formula  space group  method  efficiency of one zone of a flat lens at a wavelength of 532 nm [%]
LiLa3Y3Al3Se14  P3  Meep, on r2SCAN+rVV10 with the gap of HSE06  79